Calculated properties

RPBE//r2SCAN+rVV10 run on a-SiO2 surface with OH coverage of 4.1 nm⁻², etch step (*O)2SiF2 + H(g) → (*O)SiHF2 + *O• (H• breaking the Si-O back bond, from the Si side; once the site has reacted with 1 HF), initial bond lengths of one Si at the site: Si–F 1.57, 1.58 Å and Si–O 1.60, 1.61 Å, 1.61 Å bond cleaved, 1.45 nm² cell (remark: not checked against measurements; its electronic state is in doubt; one patch of a glass that a learned potential made; one site of one small amorphous model; other bonds change too; the surface is metastable, as it has a lower form) finished: reaction energy (from the separated reactants to the product) = 1.55 eV
rev-vdW-DF2//r2SCAN+rVV10 run on hydroxylated alpha-phase Al2O3(0001) carrying 5.1 on-top OH and 5.1 bridging OH per nm², etch step *Al + *OH + HI(g) → *Al-I + H2O(g) (HI turning OH into H2O), simulation cell of 1.37 nm² (remark: not checked against measurements) finished: reaction energy (from the separated reactants to the separated products) = -0.24 eV, reaction energy (from the separated reactants to the adsorbed products, before desorption) = -1.00 eV, desorption energy of the gaseous product = 0.76 eV
r2SCAN+rVV10//rev-vdW-DF2 run on the reaction CH3OH* → CH3* + OH* on Mo(321) precovered with 2.7 CH2CHCH2 per nm², 1.11 nm² cell (remark: not checked against measurements) finished: reaction energy (each species adsorbed separately) = -2.18 eV
PBE0-D3(BJ) on r2SCAN+rVV10 geometries run on MgSiO3 glass, reaction Si-O + H2 → Si-H + H-O of one molecule with one Si-O bond, local environment of one typical 1.63 Å bond: 4 O around the attacked Si, 1 Si and 2 Mg around the leaving O, whose remaining bonds make 117° and 125° with that bond (remark: the same calculation in r2SCAN+rVV10 missed its lab check on reaction energies; a learned potential made the glass; other bonds change too; the search is unsure in glasses with a metal) finished: reaction energy (from the free gas and the empty glass, negative if favourable) = 1.72 eV
RPBE//rev-vdW-DF2 run on the reaction Ru(cyclo[CH2CHCHCHCHCH])* → Ru* + cyclo[CH2CHCHCHCHCH]* on Ru(10-15) precovered with 11.8 O per nm², 1.35 nm² cell (remark: this method puts whole depositions too far uphill; the layer rearranges into a higher form than its reference, and a lower one may exist; an adsorbed state may be short-lived; the search may have missed a lower arrangement of the layer) finished: reaction energy (each species adsorbed separately) = -0.11 eV
rev-vdW-DF2 run on reaction Rh(C2H4)2(Cp)* + H* → Rh(C2H4)2* + CpH* on Rh(100) (remark: this method puts whole depositions too far uphill; an adsorbate's ring lies on the surface, and has nearly left its metal) finished: reaction energy (each species adsorbed separately) = -0.52 eV
RPBE//rev-vdW-DF2 run on reaction Zr(MeCp)* → Zr(cyclo[C(CH3)CHCCHCH])* + H* on Al-terminated D023-ZrAl3(110) (remark: this method puts whole depositions too far uphill) finished: reaction energy (each species adsorbed separately) = 0.71 eV
PBE0-D3(BJ) on r2SCAN+rVV10 geometries run on GeO2 glass, reaction Ge-O + HCl → Ge-Cl + H-O of one molecule with one Ge-O bond, site selected as typical, Ge–O distance 1.74 Å, first shell of 4 O for the attacked Ge and 2 Ge for the leaving O, Ge–O–Ge = 126° (remark: the same calculation in r2SCAN+rVV10 missed its lab check on reaction energies; a learned potential made the glass; the attacked bond doesn't fully break) finished: reaction energy (from the free gas and the empty glass, negative if favourable) = 0.76 eV
r2SCAN+rVV10//rev-vdW-DF2 run on SiF3N(CH3)2* → SiF2N(CH3)2* + F* on Co/Si-terminated CoSi2(110) (remark: not checked against measurements) finished: reaction energy (each species adsorbed separately) = -0.60 eV
HSE06-D3(BJ)//r2SCAN+rVV10 run on clean (10-10) face of ZnO in the wurtzite structure, etch step *OH + *OH → *O + H2O(g) (H2O forming from OH and a neighbouring OH; once the site has reacted with 2 HBr), simulation cell of 1.34 nm² (remark: not checked against measurements; the initial surface may have a lower form) finished: reaction energy (to the separated products) = 2.13 eV, reaction energy (to the adsorbed products, before desorption) = 1.21 eV
rev-vdW-DF2 run on decomposition of SiH3Cl* to SiH3* + Cl* on Ni/Si-terminated NiSi(111) preloaded with 1.9 (EtCp)/nm², in-plane cell area 1.54 nm² (remark: not checked against measurements; an adsorbed state may be short-lived) finished: reaction energy (each species adsorbed separately) = -1.19 eV
ωB97M-V//r2SCAN+rVV10 run on GaN(0001), with three F for every four top Ga atoms, ligand transfer F* + Hacac → acac* + HF, which hands acac to a top Ga atom (originally bonded to 3 N and 3 F), 1.40 nm² cell (remark: not checked against measurements; other bonds change too; the polar slab has an unscreened field) finished: reaction energy (from the separated reactants to the separated products) = -1.75 eV, reaction energy (from the separated reactants to the adsorbed products, before desorption) = -2.99 eV, desorption energy of the gaseous product = 1.24 eV
r2SCAN on r2SCAN+rVV10 geometries run on LaAlO3 glass, reaction La-O + HCl → La-Cl + H-O of one molecule with one La-O bond, local geometry of one bond selected for a low transition state: length 2.28 Å, La–O–La angles involving it 103° and 114°, 6 O nearest neighbours at the attacked La, 3 La at the leaving O (remark: the same calculation in r2SCAN+rVV10 missed its lab check on reaction energies; a learned potential made the glass; other bonds change too; the search is unsure in glasses with a metal; the molecule falls apart with no barrier; the attacked bond doesn't fully break) finished: reaction energy (from the free gas and the empty glass, negative if favourable) = -0.93 eV
r2SCAN+rVV10 run on pristine α-MoO3(010), ligand transfer O* + SOBr2 → O-SOBr* + Br*, which hands Br to a top Mo atom (originally bonded to 6 O), surface area of 1.29 nm² per cell (remark: not checked against measurements; the ligand ends on another atom; the slab may be too thin) finished: reaction energy (from the separated reactants to the product, at the best site found) = 0.64 eV
RPBE//rev-vdW-DF2 run on the reaction CCHCHCHCHC* → 2 CHCHC* on Si/Ti-terminated C54-TiSi2(131) (axes a < b < c) (remark: not checked against measurements) finished: reaction energy (each species adsorbed separately) = -0.24 eV
rev-vdW-DF2 run on reaction H2* + Cl* → HCl* + H* on Si-terminated IrSi(011) (axes b < a < c) precovered with 8.9 Cl per nm², in-plane cell area 1.57 nm² (remark: not checked against measurements) finished: reaction energy (each species adsorbed separately) = -0.26 eV
r2SCAN+rVV10 run on Si(111), with one F on each top Si atom, etch step (*Si)2SiF2 + Br(g) → (*Si)SiBrF2 + *Si• (Br• breaking the Si-Si back bond; once the site has reacted with 1 F2), 1.15 nm² cell (remark: not checked against measurements; an adsorbed atom starts beneath the surface; the path was followed in a higher electronic state; without the halogen atom's spin-orbit coupling) finished: reaction energy (from the separated reactants to the product) = -1.75 eV
ωB97M-V//r2SCAN+rVV10 with a CCSD(T) cluster correction run on β-Si3N4(0001) with 6.0 NH2 and 6.0 NH per nm², etch step (*N)2(*NH)SiF + HF(g) + HF(g) → (*N)2SiF2···*NH2 + HF(g) (HF adding across the Si-N back bond (to *NH), with a second HF as the proton's relay), 1.50 nm² cell (remark: not checked against measurements) finished: reaction energy (from the separated reactants to the separated products) = 0.28 eV, reaction energy (from the separated reactants to the adsorbed products, before desorption) = -0.37 eV, desorption energy of the gaseous product = 0.65 eV
rev-vdW-DF2 run on cleavage of one N atom from adsorbed CH2N to form CH2* and N* on the Sc/Si termination of ScSi(010) (axes chosen so that c < a < b) (remark: not checked against measurements) finished: reaction energy (each species adsorbed separately) = 0.17 eV
r2SCAN+rVV10//rev-vdW-DF2 run on reaction Al(iPr-amd)(CH3)* → Al(iPr-amd)* + CH3* on Co(0001), iPr-amd: N,N'-diisopropylacetamidinate (remark: this method puts whole depositions too far uphill) finished: reaction energy (each species adsorbed separately) = -0.33 eV
RPBE//r2SCAN+rVV10 run on Re(0001) with a terrace F density of 3.8 per nm², etch step *ReF4 + *F → ReF5(g) (the Re is an adatom, and takes F from the terrace), surface area of 1.05 nm² per cell (remark: not checked against measurements) finished: reaction energy (to the adsorbed products, before desorption) = 1.22 eV, reaction energy (to the adsorbed product in its lowest form found) = 0.55 eV
rev-vdW-DF2 run on cleavage of CH3CHCH3* into CH3CHCH2* and H* on the Al/Cu-terminated (101) surface of θ-phase CuAl2 (remark: not checked against measurements) finished: reaction energy (each species adsorbed separately) = 0.65 eV
rev-vdW-DF2//r2SCAN+rVV10 run on InGaZnO4 (amorphous, bare surface), reaction WF6 → WF5* + F* (dissociative adsorption), in-plane supercell area of 1.16 nm² (remark: not checked against measurements; a surface atom is also pulled from its site; one patch of a glass that a learned potential made) finished: reaction energy (from the separated reactants to the product, at the best site found) = -2.20 eV
HSE06-D3(BJ)//r2SCAN+rVV10 with a ωB97M-V cluster correction run on (OH + H)/Ge(100)-(2×1) (one pair on each dimer, every OH on the same side of the row), etch step (*Ge)2(*GeH)Ge(OH) + HBr(g) → (*Ge)2(*GeH)GeBr + H2O(g) (HBr replacing OH), Ge site (starting bonds O 1.80, Ge 2.44, Ge 2.45, Ge 2.52 Å) whose 1.80 Å bond is broken, cell area 1.28 nm² (remark: not checked against measurements) finished: reaction energy (from the separated reactants to the separated products) = -0.84 eV, reaction energy (from the separated reactants to the adsorbed products, before desorption) = -1.41 eV, desorption energy of the gaseous product = 0.57 eV